Relaxed structures from a DFT study of the reaction NH3 → NH2* + H* (dissociative adsorption) on bare Ge(100), with buckled dimers (p(2×2))

They can include metastable forms and reference structures, such as a clean host or a free molecule. Learned potentials proposed many of the starting structures, and made any amorphous part.

A slab (Ge56H19N), relaxed in r2SCAN+rVV10 with the first 32 atoms held:
76
Lattice="11.3135 0 0 0 11.3135 0 0 0 25" pbc="T T F"
H 3.683 0.842 6.007
H 9.322 0.855 6
H 4.815 1.974 6.007
H 10.459 1.992 6
H 0.855 3.665 6
H 6.498 3.683 6.007
H 1.992 4.802 6
H 7.63 4.815 6.007
H 3.665 6.511 6
H 9.34 6.498 6.007
H 4.802 7.649 6
H 10.472 7.63 6.007
H 0.842 9.34 6.007
H 6.511 9.322 6
H 1.974 10.472 6.007
H 7.649 10.459 6
Ge 2.828 0 6.938
Ge 8.485 0 6.938
Ge 0 2.828 6.938
Ge 5.657 2.828 6.938
Ge 2.828 5.657 6.938
Ge 8.485 5.657 6.938
Ge 0 8.485 6.938
Ge 5.657 8.485 6.938
Ge 1.414 1.414 8.352
Ge 7.071 1.414 8.352
Ge 4.243 4.243 8.352
Ge 9.899 4.243 8.352
Ge 1.414 7.071 8.352
Ge 7.071 7.071 8.352
Ge 4.243 9.899 8.352
Ge 9.899 9.899 8.352
Ge 11.304 0.013 9.756
Ge 8.527 2.785 9.762
Ge 2.787 2.87 9.76
Ge 0.009 5.648 9.76
Ge 5.643 5.666 9.757
Ge 2.871 8.444 9.762
Ge 8.442 8.528 9.76
Ge 5.668 11.303 9.761
Ge 4.224 1.433 11.084
Ge 7.085 4.226 11.076
Ge 9.878 7.094 11.081
Ge 1.431 9.885 11.077
Ge 9.917 1.387 11.264
Ge 1.396 4.261 11.26
Ge 4.269 7.053 11.264
Ge 7.051 9.919 11.267
Ge 8.487 5.643 12.45
Ge 5.664 2.822 12.468
Ge 0.016 8.485 12.453
Ge 2.835 11.307 12.466
Ge 0 2.823 12.714
Ge 2.833 5.657 12.714
Ge 5.673 8.476 12.732
Ge 8.496 11.297 12.733
Ge 9.744 4.234 14.008
Ge 1.425 7.227 14.012
Ge 1.562 1.432 14.052
Ge 7.108 1.562 14.067
Ge 4.22 4.091 14.053
Ge 7.253 7.091 14.063
Ge 9.876 9.714 14.067
Ge 4.095 9.865 14.066
Ge 6.367 4.955 14.829
Ge 0.698 10.6 14.831
Ge 4.963 0.696 14.866
Ge 10.705 6.266 15.01
Ge 8.067 3.283 15.639
Ge 2.376 8.907 15.642
Ge 3.259 2.394 15.652
Ge 8.949 8.017 15.699
H 0.817 4.832 16.708
N 0.105 5.541 16.867
H 10.662 5.12 17.4
H 0.517 6.293 17.413

A slab (Ge56H19N), relaxed in r2SCAN+rVV10 with the first 32 atoms held:
76
Lattice="11.3135 0 0 0 11.3135 0 0 0 25" pbc="T T F"
H 3.683 0.842 6.007
H 9.322 0.855 6
H 4.815 1.974 6.007
H 10.459 1.992 6
H 0.855 3.665 6
H 6.498 3.683 6.007
H 1.992 4.802 6
H 7.63 4.815 6.007
H 3.665 6.511 6
H 9.34 6.498 6.007
H 4.802 7.649 6
H 10.472 7.63 6.007
H 0.842 9.34 6.007
H 6.511 9.322 6
H 1.974 10.472 6.007
H 7.649 10.459 6
Ge 2.828 0 6.938
Ge 8.485 0 6.938
Ge 0 2.828 6.938
Ge 5.657 2.828 6.938
Ge 2.828 5.657 6.938
Ge 8.485 5.657 6.938
Ge 0 8.485 6.938
Ge 5.657 8.485 6.938
Ge 1.414 1.414 8.352
Ge 7.071 1.414 8.352
Ge 4.243 4.243 8.352
Ge 9.899 4.243 8.352
Ge 1.414 7.071 8.352
Ge 7.071 7.071 8.352
Ge 4.243 9.899 8.352
Ge 9.899 9.899 8.352
Ge 11.304 0.013 9.756
Ge 8.527 2.785 9.762
Ge 2.787 2.87 9.761
Ge 0.01 5.648 9.761
Ge 5.643 5.666 9.757
Ge 2.871 8.443 9.762
Ge 8.442 8.528 9.76
Ge 5.667 11.303 9.761
Ge 4.223 1.433 11.085
Ge 7.086 4.226 11.077
Ge 9.879 7.093 11.081
Ge 1.431 9.885 11.077
Ge 9.919 1.39 11.263
Ge 1.396 4.261 11.262
Ge 4.267 7.051 11.264
Ge 7.051 9.919 11.266
Ge 5.663 2.822 12.469
Ge 8.486 5.643 12.45
Ge 0.015 8.485 12.453
Ge 2.834 11.308 12.468
Ge 0.001 2.824 12.718
Ge 2.832 5.657 12.719
Ge 5.67 8.475 12.728
Ge 8.496 11.3 12.728
Ge 9.743 4.236 14.013
Ge 1.422 7.228 14.016
Ge 1.565 1.432 14.058
Ge 7.11 1.561 14.065
Ge 4.22 4.089 14.058
Ge 7.247 7.091 14.059
Ge 9.876 9.72 14.062
Ge 4.096 9.863 14.065
Ge 6.367 4.954 14.831
Ge 0.699 10.6 14.835
Ge 4.966 0.692 14.86
Ge 10.696 6.274 15.014
Ge 8.066 3.28 15.641
Ge 2.379 8.906 15.645
Ge 3.267 2.387 15.658
Ge 8.943 8.023 15.684
N 0.036 5.614 16.928
H 11.169 4.62 17.038
H 1.032 5.78 17.038
H 10.853 6.117 17.657

A slab (Ge56H19N), relaxed in r2SCAN+rVV10 with the first 32 atoms held:
76
Lattice="11.3135 0 0 0 11.3135 0 0 0 25" pbc="T T F"
H 3.683 0.842 6.007
H 9.322 0.855 6
H 4.815 1.974 6.007
H 10.459 1.992 6
H 0.855 3.665 6
H 6.498 3.683 6.007
H 1.992 4.802 6
H 7.63 4.815 6.007
H 3.665 6.511 6
H 9.34 6.498 6.007
H 4.802 7.649 6
H 10.472 7.63 6.007
H 0.842 9.34 6.007
H 6.511 9.322 6
H 1.974 10.472 6.007
H 7.649 10.459 6
Ge 2.828 0 6.938
Ge 8.485 0 6.938
Ge 0 2.828 6.938
Ge 5.657 2.828 6.938
Ge 2.828 5.657 6.938
Ge 8.485 5.657 6.938
Ge 0 8.485 6.938
Ge 5.657 8.485 6.938
Ge 1.414 1.414 8.352
Ge 7.071 1.414 8.352
Ge 4.243 4.243 8.352
Ge 9.899 4.243 8.352
Ge 1.414 7.071 8.352
Ge 7.071 7.071 8.352
Ge 4.243 9.899 8.352
Ge 9.899 9.899 8.352
Ge 11.299 0.021 9.756
Ge 8.518 2.796 9.759
Ge 2.788 2.871 9.764
Ge 0.021 5.637 9.763
Ge 5.632 5.673 9.757
Ge 2.857 8.449 9.762
Ge 8.461 8.509 9.761
Ge 5.675 11.303 9.757
Ge 4.236 1.433 11.077
Ge 7.078 4.238 11.078
Ge 9.904 7.082 11.095
Ge 1.42 9.895 11.079
Ge 7.06 9.899 11.246
Ge 9.926 1.418 11.259
Ge 1.404 4.258 11.282
Ge 4.233 7.037 11.265
Ge 2.846 0.002 12.44
Ge 5.663 2.831 12.473
Ge 8.539 5.599 12.456
Ge 0.051 8.448 12.476
Ge 8.471 0.009 12.686
Ge 11.302 2.845 12.747
Ge 5.627 8.495 12.693
Ge 2.796 5.683 12.77
Ge 1.586 1.41 13.986
Ge 7.1 6.989 14.021
Ge 9.962 9.852 14.015
Ge 7.1 1.551 14.059
Ge 4.184 4.07 14.076
Ge 9.817 4.309 14.102
Ge 1.347 7.187 14.131
Ge 4.059 9.847 14.059
Ge 4.957 0.667 14.823
Ge 9.297 7.653 14.849
Ge 6.367 4.824 14.875
Ge 0.72 10.675 15.043
Ge 3.255 2.333 15.632
Ge 8.133 3.219 15.639
Ge 10.963 6.003 15.587
Ge 2.406 8.868 15.7
H 10.633 0.826 16.76
N 0.083 0.167 16.898
H 0.866 0.673 17.309
H 11.095 10.761 17.548

A slab (Ge56H19N), relaxed in r2SCAN+rVV10 with the first 32 atoms held:
76
Lattice="11.3135 0 0 0 11.3135 0 0 0 25" pbc="T T F"
H 3.683 0.842 6.007
H 9.322 0.855 6
H 4.815 1.974 6.007
H 10.459 1.992 6
H 0.855 3.665 6
H 6.498 3.683 6.007
H 1.992 4.802 6
H 7.63 4.815 6.007
H 3.665 6.511 6
H 9.34 6.498 6.007
H 4.802 7.648 6
H 10.472 7.63 6.007
H 0.842 9.34 6.007
H 6.511 9.322 6
H 1.974 10.472 6.007
H 7.648 10.459 6
Ge 2.828 0 6.938
Ge 8.485 0 6.938
Ge 0 2.828 6.938
Ge 5.657 2.828 6.938
Ge 2.828 5.657 6.938
Ge 8.485 5.657 6.938
Ge 0 8.485 6.938
Ge 5.657 8.485 6.938
Ge 1.414 1.414 8.352
Ge 7.071 1.414 8.352
Ge 4.243 4.243 8.352
Ge 9.899 4.243 8.352
Ge 1.414 7.071 8.352
Ge 7.071 7.071 8.352
Ge 4.243 9.899 8.352
Ge 9.899 9.899 8.352
Ge 11.304 0.013 9.755
Ge 8.528 2.784 9.761
Ge 2.786 2.871 9.759
Ge 0.008 5.649 9.759
Ge 5.644 5.666 9.756
Ge 2.872 8.443 9.761
Ge 8.441 8.529 9.76
Ge 5.668 11.303 9.761
Ge 4.223 1.433 11.081
Ge 7.087 4.226 11.074
Ge 9.878 7.094 11.08
Ge 1.431 9.883 11.074
Ge 9.918 1.387 11.263
Ge 1.395 4.261 11.259
Ge 4.269 7.052 11.263
Ge 7.051 9.919 11.266
Ge 8.488 5.641 12.449
Ge 5.664 2.822 12.465
Ge 0.017 8.484 12.452
Ge 2.834 11.306 12.463
Ge 0.001 2.823 12.714
Ge 2.833 5.657 12.714
Ge 5.673 8.474 12.73
Ge 8.497 11.297 12.73
Ge 9.745 4.232 14.01
Ge 1.426 7.227 14.012
Ge 1.564 1.432 14.05
Ge 7.109 1.561 14.065
Ge 4.22 4.09 14.051
Ge 7.254 7.092 14.06
Ge 9.876 9.714 14.064
Ge 4.095 9.863 14.063
Ge 6.367 4.955 14.827
Ge 0.699 10.6 14.83
Ge 4.964 0.695 14.862
Ge 10.704 6.267 15.008
Ge 8.065 3.282 15.639
Ge 2.376 8.907 15.641
Ge 3.262 2.392 15.651
Ge 8.95 8.017 15.695
H 0.798 4.852 16.744
N 0.089 5.57 16.88
H 10.639 5.169 17.416
H 0.502 6.333 17.409

A slab (Ge56H19N), relaxed in r2SCAN+rVV10 with the first 32 atoms held:
76
Lattice="11.3135 0 0 0 11.3135 0 0 0 25" pbc="T T F"
H 3.683 0.842 6.007
H 9.322 0.855 6
H 4.815 1.974 6.007
H 10.459 1.992 6
H 0.855 3.665 6
H 6.498 3.683 6.007
H 1.992 4.802 6
H 7.63 4.815 6.007
H 3.665 6.511 6
H 9.34 6.498 6.007
H 4.802 7.649 6
H 10.472 7.63 6.007
H 0.842 9.34 6.007
H 6.511 9.322 6
H 1.974 10.472 6.007
H 7.649 10.459 6
Ge 2.828 0 6.938
Ge 8.485 0 6.938
Ge 0 2.828 6.938
Ge 5.657 2.828 6.938
Ge 2.828 5.657 6.938
Ge 8.485 5.657 6.938
Ge 0 8.485 6.938
Ge 5.657 8.485 6.938
Ge 1.414 1.414 8.352
Ge 7.071 1.414 8.352
Ge 4.243 4.243 8.352
Ge 9.899 4.243 8.352
Ge 1.414 7.071 8.352
Ge 7.071 7.071 8.352
Ge 4.243 9.899 8.352
Ge 9.899 9.899 8.352
Ge 11.306 0.011 9.757
Ge 8.524 2.789 9.759
Ge 2.784 2.873 9.763
Ge 0.013 5.643 9.76
Ge 5.645 5.665 9.757
Ge 2.867 8.446 9.759
Ge 8.448 8.522 9.758
Ge 5.661 11.309 9.764
Ge 4.216 1.439 11.094
Ge 7.089 4.227 11.081
Ge 9.884 7.088 11.079
Ge 1.429 9.881 11.081
Ge 9.927 1.401 11.254
Ge 1.396 4.261 11.272
Ge 4.255 7.044 11.254
Ge 7.055 9.915 11.254
Ge 8.509 5.629 12.449
Ge 5.663 2.83 12.478
Ge 0.029 8.462 12.45
Ge 2.825 11.307 12.478
Ge 8.482 0.011 12.702
Ge 11.302 2.831 12.73
Ge 2.826 5.669 12.73
Ge 5.645 8.489 12.702
Ge 9.751 4.247 14.041
Ge 7.16 7.024 14.002
Ge 1.411 7.22 14.042
Ge 9.946 9.81 14.004
Ge 1.569 1.458 14.07
Ge 7.107 1.559 14.068
Ge 4.198 4.086 14.07
Ge 4.098 9.866 14.068
Ge 4.964 0.695 14.849
Ge 6.355 4.889 14.86
Ge 0.765 10.616 14.861
Ge 10.881 6.09 15.204
Ge 9.088 7.881 15.261
Ge 3.269 2.386 15.684
Ge 8.089 3.25 15.659
Ge 2.408 8.884 15.661
H 8.661 8.309 16.679
N 0.138 5.519 16.869
H 10.725 5.081 17.424
H 0.576 6.245 17.424

A slab (Ge56H19N), relaxed in r2SCAN+rVV10 with the first 32 atoms held:
76
Lattice="11.3135 0 0 0 11.3135 0 0 0 25" pbc="T T F"
H 3.683 0.842 6.007
H 9.322 0.855 6
H 4.815 1.974 6.007
H 10.459 1.992 6
H 0.855 3.665 6
H 6.498 3.683 6.007
H 1.992 4.802 6
H 7.63 4.815 6.007
H 3.665 6.511 6
H 9.34 6.498 6.007
H 4.802 7.649 6
H 10.472 7.63 6.007
H 0.842 9.34 6.007
H 6.511 9.322 6
H 1.974 10.472 6.007
H 7.649 10.459 6
Ge 2.828 0 6.938
Ge 8.485 0 6.938
Ge 0 2.828 6.938
Ge 5.657 2.828 6.938
Ge 2.828 5.657 6.938
Ge 8.485 5.657 6.938
Ge 0 8.485 6.938
Ge 5.657 8.485 6.938
Ge 1.414 1.414 8.352
Ge 7.071 1.414 8.352
Ge 4.243 4.243 8.352
Ge 9.899 4.243 8.352
Ge 1.414 7.071 8.352
Ge 7.071 7.071 8.352
Ge 4.243 9.899 8.352
Ge 9.899 9.899 8.352
Ge 11.309 0.005 9.764
Ge 8.521 2.793 9.757
Ge 2.791 2.866 9.758
Ge 0.014 5.647 9.758
Ge 5.643 5.671 9.76
Ge 2.874 8.439 9.763
Ge 8.447 8.523 9.758
Ge 5.666 11.3 9.759
Ge 4.228 1.431 11.082
Ge 7.085 4.226 11.081
Ge 9.881 7.083 11.08
Ge 1.44 9.872 11.092
Ge 9.914 1.399 11.252
Ge 1.408 4.27 11.255
Ge 4.261 7.053 11.273
Ge 7.044 9.906 11.255
Ge 2.827 0.008 12.477
Ge 5.621 2.857 12.451
Ge 8.454 5.692 12.451
Ge 11.303 8.484 12.475
Ge 0.014 2.824 12.697
Ge 2.837 5.644 12.735
Ge 5.67 8.478 12.735
Ge 8.489 11.301 12.697
Ge 7.014 1.493 13.992
Ge 9.825 4.302 13.992
Ge 1.56 1.453 14.069
Ge 4.258 4.103 14.06
Ge 7.212 7.058 14.06
Ge 1.459 7.231 14.064
Ge 9.864 9.755 14.066
Ge 4.085 9.857 14.066
Ge 0.686 10.63 14.847
Ge 4.88 0.701 14.855
Ge 10.618 6.435 14.859
Ge 7.914 3.403 15.25
Ge 6.135 5.181 15.221
Ge 3.248 2.438 15.663
Ge 8.878 8.068 15.664
Ge 2.379 8.936 15.675
H 5.82 5.494 16.698
N 8.528 2.785 16.89
H 8.984 3.513 17.428
H 7.777 2.409 17.46

A slab (Ge56H19N), relaxed in r2SCAN+rVV10 with the first 32 atoms held:
76
Lattice="11.3135 0 0 0 11.3135 0 0 0 25" pbc="T T F"
H 3.683 0.842 6.007
H 9.322 0.855 6
H 4.815 1.974 6.007
H 10.459 1.992 6
H 0.855 3.665 6
H 6.498 3.683 6.007
H 1.992 4.802 6
H 7.63 4.815 6.007
H 3.665 6.511 6
H 9.34 6.498 6.007
H 4.802 7.649 6
H 10.472 7.63 6.007
H 0.842 9.34 6.007
H 6.511 9.322 6
H 1.974 10.472 6.007
H 7.649 10.459 6
Ge 2.828 0 6.938
Ge 8.485 0 6.938
Ge 0 2.828 6.938
Ge 5.657 2.828 6.938
Ge 2.828 5.657 6.938
Ge 8.485 5.657 6.938
Ge 0 8.485 6.938
Ge 5.657 8.485 6.938
Ge 1.414 1.414 8.352
Ge 7.071 1.414 8.352
Ge 4.243 4.243 8.352
Ge 9.899 4.243 8.352
Ge 1.414 7.071 8.352
Ge 7.071 7.071 8.352
Ge 4.243 9.899 8.352
Ge 9.899 9.899 8.352
Ge 11.309 0.005 9.764
Ge 8.522 2.792 9.757
Ge 2.79 2.868 9.758
Ge 0.013 5.647 9.758
Ge 5.644 5.67 9.76
Ge 2.874 8.439 9.762
Ge 8.447 8.522 9.758
Ge 5.666 11.301 9.757
Ge 4.228 1.433 11.08
Ge 7.087 4.227 11.081
Ge 9.879 7.083 11.08
Ge 1.44 9.873 11.091
Ge 9.916 1.402 11.251
Ge 1.404 4.269 11.256
Ge 4.261 7.053 11.272
Ge 7.043 9.908 11.254
Ge 2.829 0.009 12.474
Ge 5.624 2.857 12.452
Ge 8.46 5.687 12.454
Ge 11.305 8.483 12.473
Ge 0.007 2.829 12.701
Ge 2.834 5.645 12.734
Ge 5.668 8.479 12.732
Ge 8.491 11.302 12.693
Ge 7.018 1.491 13.995
Ge 9.808 4.288 14.01
Ge 1.559 1.454 14.065
Ge 4.253 4.101 14.057
Ge 7.214 7.063 14.052
Ge 1.453 7.227 14.065
Ge 9.862 9.753 14.064
Ge 4.081 9.855 14.063
Ge 0.689 10.626 14.842
Ge 4.878 0.698 14.855
Ge 10.612 6.423 14.862
Ge 6.121 5.199 15.215
Ge 7.873 3.415 15.277
Ge 3.248 2.434 15.664
Ge 8.878 8.066 15.665
Ge 2.376 8.933 15.671
H 5.809 5.509 16.695
N 8.384 2.94 16.997
H 8.213 1.964 17.203
H 7.916 3.495 17.704

A slab (Ge56H19N), relaxed in r2SCAN+rVV10 with the first 32 atoms held:
76
Lattice="11.3135 0 0 0 11.3135 0 0 0 25" pbc="T T F"
H 3.683 0.842 6.007
H 9.322 0.855 6
H 4.815 1.974 6.007
H 10.459 1.992 6
H 0.855 3.665 6
H 6.498 3.683 6.007
H 1.992 4.802 6
H 7.63 4.815 6.007
H 3.665 6.511 6
H 9.34 6.498 6.007
H 4.802 7.648 6
H 10.472 7.63 6.007
H 0.842 9.34 6.007
H 6.511 9.322 6
H 1.974 10.472 6.007
H 7.648 10.459 6
Ge 2.828 0 6.938
Ge 8.485 0 6.938
Ge 0 2.828 6.938
Ge 5.657 2.828 6.938
Ge 2.828 5.657 6.938
Ge 8.485 5.657 6.938
Ge 0 8.485 6.938
Ge 5.657 8.485 6.938
Ge 1.414 1.414 8.352
Ge 7.071 1.414 8.352
Ge 4.243 4.243 8.352
Ge 9.899 4.243 8.352
Ge 1.414 7.071 8.352
Ge 7.071 7.071 8.352
Ge 4.243 9.899 8.352
Ge 9.899 9.899 8.352
Ge 11.306 0.011 9.756
Ge 8.526 2.788 9.758
Ge 2.783 2.874 9.762
Ge 0.014 5.643 9.76
Ge 5.646 5.664 9.756
Ge 2.869 8.445 9.758
Ge 8.448 8.522 9.757
Ge 5.663 11.308 9.764
Ge 4.216 1.439 11.091
Ge 7.091 4.227 11.079
Ge 9.884 7.088 11.078
Ge 1.429 9.879 11.079
Ge 9.927 1.4 11.253
Ge 1.396 4.26 11.272
Ge 4.256 7.044 11.254
Ge 7.055 9.915 11.255
Ge 8.511 5.627 12.447
Ge 0.03 8.461 12.449
Ge 5.665 2.829 12.476
Ge 2.826 11.305 12.475
Ge 8.485 0.009 12.702
Ge 11.303 2.829 12.729
Ge 2.827 5.668 12.729
Ge 5.647 8.486 12.702
Ge 9.754 4.247 14.04
Ge 7.163 7.023 14.001
Ge 1.413 7.219 14.041
Ge 9.947 9.807 14.004
Ge 1.571 1.456 14.068
Ge 7.109 1.557 14.067
Ge 4.198 4.084 14.067
Ge 4.099 9.864 14.065
Ge 4.965 0.694 14.845
Ge 6.356 4.887 14.856
Ge 0.768 10.613 14.861
Ge 10.885 6.087 15.203
Ge 9.091 7.878 15.262
Ge 3.271 2.384 15.682
Ge 8.091 3.249 15.659
Ge 2.41 8.882 15.661
H 8.667 8.302 16.683
N 0.144 5.514 16.867
H 10.731 5.078 17.423
H 0.585 6.24 17.42
